[PBE+D3(BJ)] Janus PtSSe, 2D slab, 3-layer stack (remark: doubtful): work function φ = 5.60 eV
[optB88-vdW] TaMo2S5Se (Cm), sheet, 1 layer (remark: doubtful): work function φ = 6.07 eV